Calculated properties

1. ordered Mg0.25Cd0.25Zn0.5 [#139]: WC density of states within about 0.2 eV of the Fermi level 0.321 states/eV per atom
2. Sb2Se2Te [#166]: rev-vdW-DF2 lowest optical phonon at the zone centre (negative if imaginary) 55.16 cm⁻¹
3. Cu3Au-type Pt3Zn: DFT-PBEsol lowest optical phonon at the zone centre (negative if imaginary) 111.5 cm⁻¹
4. CaHN [#107]: DFT-PBEsol volume 11.5 Å³/atom
5. NiPdIn2 [#123]: DFT (r2SCAN) (remark: without LO-TO splitting) highest zone-center phonon 190 cm-1
6. Ga2ZnMgSr [#119], 2 GPa: hybrid DFT (HSE06) volume 21.6 Å³/atom
7. ZnCd2MgS3O [#6]: DFT (r2SCAN) formation energy -1.18 eV/atom
8. Al4NiSi [#123]: DFT (LDA) theoretical band gap 0.00 eV
9. CuNiSb2 [#164]: DFT-PBEsol formation energy -0.18 eV/atom
10. Ba2AlNbO6 [P4/mmm]: r2SCAN+rVV10 formation energy -3.25 eV/atom
11. ordered AlAs0.25Sb0.75 [#25]: DFT (r2SCAN) formation energy -0.34 eV/atom
12. Al3BP3As [#25]: BEEF-vdW formation energy -0.36 eV/atom